DFT results

We ran DFT-PBEsol on the Σ = 29 [001] (730) symmetrical tilt boundary of f.c.c. copper (remark: the same calculation in r2SCAN missed its lab check) and found that its E_GB is 1.134 J/m^2.
We ran r²SCAN+rVV10 on the band of the bend of OH bonded to Si (mixed with the Si-O stretch of OH bonded to Si; motion of the slab's own bonds; the 4th highest in wavenumber of 4 such; one mode per cell) at the reacting site before the step O-H* + SiMe2(NMe2)2 → O-SiMe(NMe2)2* + CH4 on amorphous SiO2 with 4.1 OH per nm² (1.5 nm² cell) (remark: not checked against measurements; one small patch, and a learned potential made the glass; less sure, as it couples to atoms that were held) and found that its infrared intensity I_⊥ (per cell, field perpendicular to the surface plane) is 14 km/mol.
When a surface O atom (bonded to Si, and to Zr of the adsorbate; 0.1 Å above the adsorbate-free surface's top heavy atom) beside reacted Zr(NMe2)4 (turned into C8H26N4Zr (with H2 from the slab, on O)) on OH-terminated 4H-SiC(0001) (one OH per surface Si atom) (adsorption density 1.02 nm⁻²) is calculated with r²SCAN+rVV10 (remark: an idealized termination; other products may be lower), the length of the O–Si bond is 1.63 Å and the length of the O-Zr bond to the adsorbed species is 2.06 Å.
We ran LAK on r²SCAN geometries on a Ga atom (neighbours O at 1.93, 1.97, 1.98 and 2.00 Å; H at 1.62 Å; nearest metal Ga at 2.99 Å; 1.62 Å from the defect) at an O vacancy holding one H (charge -1; as H on metal; the missing O was bonded to 3 Ga; nearest metals Ga at 1.6 Å, In at 1.8 Å, Ga at 2.1 Å, Ga at 3.1 Å and Ga at 3.4 Å) in amorphous InGaO_x (In/Ga = 1/5) (remark: such values missed their lab check; a learned potential made the glass; metals trap two of the electrons, and in HSE06 such forms are almost never as stable as charge +1) and found that its C_Q(⁷¹Ga) is -8.6 MHz and its quadrupolar asymmetry parameter η_Q is 0.36.
We ran PBE0-D3(BJ)/SMD//B3LYP-D4 on the aqueous cleavage of the Si-Ge bond of SiH2(GeH3)-GeH3 (a cluster model of SiGe) by HF (3 further explicit waters, etchant at 1 mol/L, associative path) (remark: this method missed its lab check; the change with temperature is unreliable; ωB97M-V's barriers for Ge and SiGe are far above those from measured etch rates) and found that its log10 of the Eyring rate constant per bond (s⁻¹) at 80 °C and 1 M etchant is -2.4.
We ran DFT-r2SCAN on rock-salt YS [#225] (remark: not checked against measurements) and found that its total Fermi surface area, summed over both spins is 30.6 Å⁻², its mean Fermi velocity v_F is 9.70 ×10⁵ m/s and its N(E_F) is 0.450 states/(eV atom).
We ran DFT-PBEsol on t-phase Hf0.25Zr0.75O2 (space group P42/nmc) with 3.12 cation% Ce (unstressed, disorder represented by a single Zr24Hf7CeO64 quasirandom cell) and found that its min(a_pc, b_pc, c_pc) is 5.074 Å, its middle pseudocubic lattice parameter is 5.075 Å and its largest pseudocubic lattice parameter is 5.183 Å.
When the reaction Ti(C6H6)2* → Ti(C6H6)* + C6H6* on Si-terminated TiSi(210) (axes b < c < a) is calculated with RPBE//rev-vdW-DF2 (remark: this method puts whole depositions too far uphill), the ΔE_r (each adsorbed species calculated separately) is -0.53 eV.
When an In atom (bonded to 6 O at 2.14 to 2.25 Å) in a-In–Ga–Zn–O with cation ratio In:Ga:Zn = 10:1:1 (undefected host, quenched structure no. 4) is calculated with LAK on r²SCAN geometries (remark: such values missed their lab check, which had only other elements; a learned potential made the glass), the ¹¹⁵In C_Q is 143 MHz.
We ran ωB97X-D3(BJ) on gaseous SiH3SiBr3 and found that its dipole moment μ is 1.45 D.
We ran DFT-PBEsol on ZrO2:Ge (space group P42/nmc, 12.5 at.% Ge on a cation basis, dopants successively filling neighboring cation planes ⊥ the polar phase's a axis) (Zr28Ge4O64 cell at its equilibrium lattice parameters) (remark: the same calculation in r2SCAN+rVV10 missed its lab check) and found that its energy referenced to the polar Pca21 structure is 8.5 meV per formula unit.
We ran DFT-r2SCAN on an O vacancy occupied by a single H atom in amorphous In-Ga-Zn-O (In:Ga:Zn = 2:1:3) (sample of 19 electron-trapping sites, Fermi energy at the conduction band edge) (remark: a learned potential made the glass; not checked against measurements) and found that its proportion of sites with equilibrium charge state +1 is 100 %.
We ran r²SCAN + spin-orbit coupling on monoclinic Bi9I2 [#11] (relaxed using the r2SCAN functional, b the shortest axis and c the longest) (remark: without dispersion, so weakly bound layers or chains may lie too far apart) and found that its ρλ product (constant mean free path, from the direction-averaged conductivity) is 63.1 ×10⁻¹⁶ Ω m².
When the etch step *RuO + *O → RuO2(g) (the Ru is an adatom, and takes O from the terrace) on Ru(0001) with 4.0×10¹⁴ O/cm² on its terrace (1.01 nm^2 surface supercell) is calculated with RPBE//r²SCAN+rVV10 (remark: not checked against measurements), the reaction energy to the adsorbed products, before desorption is 0.18 eV.
We ran DFT-HSE06 on Bi_{Ti} in anatase TiO2 (charge-state-specific ground-state geometry) (remark: an unsure charge correction; not checked against measurements) and found that its hydrostatic strain-induced shift in formation energy for charge state q = -1 at ΔV/V = +1.5%, with E_F at the valence band maximum is -389 meV, its change in defect formation energy at +2% biaxial strain in the (001) plane for charge state -1, with the Fermi level at the VBM is -433 meV and its strain-induced shift in formation energy for charge state q = -1 with E_F at the valence band maximum, uniaxial stress along [100], ε = +1% is -80 meV.
We ran CCSD(T)//ωB97X-D3(BJ) on gaseous CuClBr (name: bromochlorocopper) (remark: not checked against measurements) and found that its IE_ad (rearranged cation structure) is 10.02 eV, its electron affinity at the fixed neutral geometry is 4.36 eV, its adiabatic electron affinity E_ea is 4.39 eV and its anion VDE is 4.55 eV.
When H2S on the bare InAs(110) surface (molecular adsorbate, areal density 0.64 nm⁻²) is calculated with r²SCAN+rVV10, the adsorbate net charge from Bader analysis is 0.03 e and the adsorption-induced vacuum level shift is -0.11 eV.
We ran r²SCAN-D4/SMD//B3LYP-D4 on the splitting of the germanium–hydrogen bond of GeH(SiH3)2–H (a cluster mimicking SiGe) by solvent water (3 additional explicit water molecules, pure water, direct pathway without an adduct) (remark: this method missed its lab check; ωB97M-V's barriers for Ge and SiGe are far above those from measured etch rates) and found that its Gibbs energy of activation at 25 °C taken as the largest increase from the reactants or any preceding minimum is 167.7 kJ mol⁻¹ and its log10 of the Eyring rate constant per bond (s⁻¹) in pure water at 25 °C is -16.6.
We ran DFT-PBEsol on Sn_{Si} in B31 NiSi (remark: not checked against measurements) and found that its formation energy change ΔE_form for a -1.5% hydrostatic change in cell volume is 163 meV, its formation energy change ΔE_form for a +1.5% hydrostatic change in cell volume is -158 meV, its change in defect formation energy at -2% biaxial strain in the (001) plane is 248 meV, its change in defect formation energy at +2% biaxial strain in the (001) plane is -247 meV, its formation energy change ΔE_form (uniaxial stress ∥ [100], -1% strain) is 42 meV and its formation energy change ΔE_form (uniaxial stress ∥ [100], +1% strain) is -44 meV.
When HfIrGe [Pnma] (r2SCAN structure, axes b < a < c) is calculated with r²SCAN + Boltzmann transport with a constant mean free path (remark: not checked against measurements), the three-axis-averaged transverse orbital Δρ/ρ(0) at Bℓ = 100 T nm (ℓ the mean free path) is 1.0 %, the three-axis-averaged transverse orbital Δρ/ρ(0) at Bℓ = 1000 T nm (ℓ the mean free path) is 33 %, the ordinary (orbital) longitudinal magnetoresistance averaged over three axes at a field–mean-free-path product of 100 T nm is 0.76 % and the ordinary (orbital) longitudinal magnetoresistance averaged over three axes at a field–mean-free-path product of 1000 T nm is 20 %.
When the gas-phase reaction TaCl4(NEt2) → TaCl3(NEt2) + Cl is calculated with PBE0-D3(BJ), the BDE_298 is 364.1 kJ mol⁻¹ and the entropy change of the reaction at 298 K and 1 bar is 148 J/(mol K).
We ran ωB97M-V//ωB97X-D3(BJ) on the gas-phase dissociation Ni(CO)3(CNMe)⁻ → Ni(CO)3 + CNMe⁻ (as loosely held pieces) (CNMe: methyl isocyanide) (remark: not checked against measurements; the double hybrid and the other functionals disagree; the ion is at best metastable; a dipole-bound anion wouldn't show in this basis) and found that its energy of dissociation at 0 K is 1.14 eV.
We ran ωB97M-V/C-PCM//B3LYP-D4 with no outer waters and a literature proton hydration energy on the acid dissociation [Mn(NO3)(H2O)5]⁺ ⇌ [Mn(NO3)(OH)(H2O)4] + H⁺ in water (ligand, in any protonation state: nitrate) (remark: the same calculation in ωB97M-V/SMD missed its lab check) and found that its pKa value at 25 °C is 9.3.
When the gas-phase reaction MoCl5 + Si(NH2)(OSiH3)3 → Mo(NH2)Cl4 + SiCl(OSiH3)3 (second reactant: a molecular model of an amino group on oxide; surface modeled: silicon oxynitride) is calculated with ωB97X-D3(BJ), the reacting Mo-Cl bond length in reactant 1 is 2.28 Å, the Mayer bond order of the reacting Mo-Cl bond in the first reactant is 1.13, the Hirshfeld charge of Mo in the first reactant is 0.65 e, the reacting Si-N bond distance in reactant 2 is 1.70 Å, the Mayer's bond order for the reacting silicon-nitrogen bond in the second-listed reactant is 1.31 and the Hirshfeld charge of the reacting Si atom in the second reactant is 0.58 e.